DFT results

moissanite-6H (SiC), Y dopant on a Si site by the study of a defect (r2SCAN, along one configuration coordinate) → full width at half height of the defect luminescence band at room temperature 0.45 eV, Huang-Rhys factor of the defect 5.4
beta-CdP<sub>2</sub>, Mg dopant on a P site by the study of a defect (r2SCAN, along one configuration coordinate) → full width at half height of the defect luminescence band at room temperature 0.26 eV, Huang-Rhys factor of the defect 12.3
monoclinic Bi<sub>2</sub>Se<sub>3</sub>O<sub>10</sub> (C2/c), As dopant on an O site by the study of a defect (r2SCAN, along one configuration coordinate) → full width at half height of the defect luminescence band at room temperature 0.58 eV, Huang-Rhys factor of the defect 21.4
monoclinic Ga<sub>2</sub>Te<sub>3</sub> (gallium telluride) (Cc), vanadium dopant on a Ga site by the study of a defect (r2SCAN+rVV10, along one configuration coordinate) → full width at half height of the defect luminescence band at room temperature 0.24 eV, Huang-Rhys factor of the defect 14.1
trigonal MoSeS (P-3m1), C dopant on a S site by the study of a defect (r2SCAN+rVV10, along one configuration coordinate) → full width at half height of the defect luminescence band at room temperature 0.09 eV
tetragonal Al<sub>2</sub>CS (I-42d), Pd dopant on an Al site by the study of a defect (r2SCAN, along one configuration coordinate) → full width at half height of the defect luminescence band at room temperature 0.52 eV, Huang-Rhys factor of the defect 5.0
cubic CO<sub>2</sub> (Pa-3), As dopant on an O site by the study of a defect (r2SCAN+rVV10, along one configuration coordinate) (remark: relaxed again to a volume 8% smaller than its try's) → full width at half height of the defect luminescence band at room temperature 0.70 eV, Huang-Rhys factor of the defect 11.6
trigonal ordered Mg<sub>0.8</sub>Cd<sub>0.2</sub>Se (P3m1), Ag dopant on a Cd site by the study of a defect (r2SCAN+rVV10, along one configuration coordinate) → full width at half height of the defect luminescence band at room temperature 0.32 eV, Huang-Rhys factor of the defect 9.8
hexagonal Ba<sub>3</sub>Te<sub>2</sub>O<sub>9</sub> (P6<sub>3</sub>/mmc), vanadium dopant on a Te site by the study of a defect (r2SCAN, along one configuration coordinate) → full width at half height of the defect luminescence band at room temperature 0.73 eV, Huang-Rhys factor of the defect 24.7
orthorhombic Ag<sub>2</sub>S<sub>3</sub> (silver sulfide) (Fdd2), Sb dopant on a S site by the study of a defect (r2SCAN+rVV10, along one configuration coordinate) → full width at half height of the defect luminescence band at room temperature 0.22 eV, Huang-Rhys factor of the defect 6.9
rutile SnO<sub>2</sub>, Co dopant on a Sn site by the study of a defect (r2SCAN, along one configuration coordinate) → full width at half height of the defect luminescence band at room temperature 0.48 eV, Huang-Rhys factor of the defect 7.1
GeNb2O6 (C2/c), Hf on Nb's site by the study of a defect (r2SCAN, along one configuration coordinate) → full width at half height of the defect luminescence band at room temperature 0.59 eV, Huang-Rhys factor of the defect 14.6
monoclinic Cu<sub>3</sub>In<sub>2</sub>GaSe<sub>6</sub> (copper indium gallium selenide) (C2), Ir dopant on a Cu site by the study of a defect (r2SCAN, along one configuration coordinate) → full width at half height of the defect luminescence band at room temperature 0.28 eV, Huang-Rhys factor of the defect 24.4
monoclinic ordered AgGaSe<sub>0.5</sub>S<sub>1.5</sub> (C2), Ag-on-Ga antisite by the study of a defect (r2SCAN, along one configuration coordinate) → full width at half height of the defect luminescence band at room temperature 0.19 eV
orthorhombic Ba-Sc-Bi compound Ba<sub>3</sub>ScBi<sub>3</sub> (Cmce), Fe dopant on a Sc site by the study of a defect (r2SCAN+rVV10, along one configuration coordinate) → full width at half height of the defect luminescence band at room temperature 0.26 eV, Huang-Rhys factor of the defect 16.7
AgP15 (P-1), W on P's site by the study of a defect (r2SCAN+rVV10, along one configuration coordinate) → full width at half height of the defect luminescence band at room temperature 0.23 eV, Huang-Rhys factor of the defect 6.3
rhombohedral ScSb<sub>3</sub>Te<sub>6</sub> (R-3m), Ni dopant on a Sb site by the study of a defect (r2SCAN+rVV10, along one configuration coordinate) → full width at half height of the defect luminescence band at room temperature 0.36 eV, Huang-Rhys factor of the defect 49.2
monoclinic Nb<sub>12</sub>WO<sub>33</sub> (niobium tungsten oxide) (C2), Cr dopant on a Nb site by the study of a defect (r2SCAN, along one configuration coordinate) → full width at half height of the defect luminescence band at room temperature 0.69 eV, Huang-Rhys factor of the defect 15.2
β-Si<sub>3</sub>N<sub>4</sub>, Cr dopant on a Si site by the study of a defect (r2SCAN, along one configuration coordinate) → full width at half height of the defect luminescence band at room temperature 0.68 eV, Huang-Rhys factor of the defect 7.8
monoclinic V<sub>2</sub>O<sub>5</sub> (vanadium oxide) (C2/m), Hf dopant on a vanadium site by the study of a defect (r2SCAN+rVV10, along one configuration coordinate) → full width at half height of the defect luminescence band at room temperature 0.64 eV, Huang-Rhys factor of the defect 13.6
beta-GeS<sub>2</sub> (P2<sub>1</sub>/c), Ga dopant on a Ge site by the study of a defect (r2SCAN+rVV10, along one configuration coordinate) → full width at half height of the defect luminescence band at room temperature 0.37 eV, Huang-Rhys factor of the defect 12.8
Zn5Te4Se (P3m1), In on Zn's site by the study of a defect (r2SCAN+rVV10, along one configuration coordinate) → full width at half height of the defect luminescence band at room temperature 0.32 eV, Huang-Rhys factor of the defect 16.2
rhombohedral ordered MgTe<sub>0.5</sub>Se<sub>0.5</sub> (R3m), P dopant on a Se site by the study of a defect (r2SCAN+rVV10, along one configuration coordinate) → full width at half height of the defect luminescence band at room temperature 0.38 eV, Huang-Rhys factor of the defect 12.9
monoclinic CuCdAlS<sub>3</sub> (copper cadmium aluminum sulfide) (Cm), Na dopant on an Al site by the study of a defect (r2SCAN, along one configuration coordinate) → full width at half height of the defect luminescence band at room temperature 0.17 eV
tetragonal ordered CdSn<sub>0.5</sub>Si<sub>0.5</sub>P<sub>2</sub> (I-4), Sb dopant on a Sn site by the study of a defect (r2SCAN, along one configuration coordinate) → full width at half height of the defect luminescence band at room temperature 0.27 eV, Huang-Rhys factor of the defect 6.5
monoclinic ordered PbZr<sub>0.6</sub>Ti<sub>0.4</sub>O<sub>3</sub> (Cm), Co dopant on a Ti site by the study of a defect (r2SCAN, along one configuration coordinate) → full width at half height of the defect luminescence band at room temperature 0.56 eV, Huang-Rhys factor of the defect 12.9
tetragonal ordered CdTe<sub>0.5</sub>Se<sub>0.5</sub> (P-4m2), Bi dopant on a Se site by the study of a defect (r2SCAN+rVV10, along one configuration coordinate) → full width at half height of the defect luminescence band at room temperature 0.27 eV, Huang-Rhys factor of the defect 21.0
cubic TiV<sub>2</sub>O<sub>7</sub> (titanium vanadium oxide) (Pa-3), Mn dopant on a Ti site by the study of a defect (r2SCAN, along one configuration coordinate) → full width at half height of the defect luminescence band at room temperature 0.67 eV, Huang-Rhys factor of the defect 8.8
defect spinel Ti<sub>3</sub>Zn<sub>2</sub>O<sub>8</sub>, Rh dopant on a Ti site by the study of a defect (r2SCAN, along one configuration coordinate) → full width at half height of the defect luminescence band at room temperature 0.56 eV, Huang-Rhys factor of the defect 10.8
cubic ordered Mg<sub>0.75</sub>Cd<sub>0.25</sub>S (P-43m), Ag dopant on a Mg site by the study of a defect (r2SCAN, along one configuration coordinate) → full width at half height of the defect luminescence band at room temperature 0.34 eV, Huang-Rhys factor of the defect 10.1
rock-salt MgS (Fm-3m), Sn dopant on a S site by the study of a defect (r2SCAN, along one configuration coordinate) → full width at half height of the defect luminescence band at room temperature 0.45 eV, Huang-Rhys factor of the defect 14.7
realgar (As<sub>4</sub>S<sub>4</sub>), Ga dopant on an As site by the study of a defect (r2SCAN+rVV10, along one configuration coordinate) → full width at half height of the defect luminescence band at room temperature 0.36 eV, Huang-Rhys factor of the defect 32.2